First-principles data

- AuBi(110) slab in #225, 10.3 Å thick film: DFT (r2SCAN) mean distance to the nearest neighbour 2.865 Å, distance between the film's outermost nuclei 8.218 Å, shortest distance between two atoms 2.793 Å
- Ga2Ni4Sr(101) slab in #140, 5.2 Å thick film: r2SCAN+rVV10 surface energy 1.42 J/m²